Simulation summary

| compound | case | theory | remark | wave number (harmonic) [cm-1] |
|---|---|---|---|---|
| (101) surface of α-cristobalite SiO2 with 4.9 Q³ silanols/nm² | band of the Si-O stretch of OH bonded to Hf and Si (one mode per cell) at the reacting site after the step Hf-O-H* + SiMe3(NMe2) → Hf-O-SiMe3* + HNMe2 (earlier: HfCl4 binds at O-H and loses Cl as HCl, then H2O replaces the grafted group's Cl with OH, releasing HCl (three times)), slab model with a cell area of 1.6 nm² | rev-vdW-DF2 | such values missed their lab check in r2SCAN+rVV10; another conformer than in r2SCAN+rVV10; the product may have lower forms | 824 |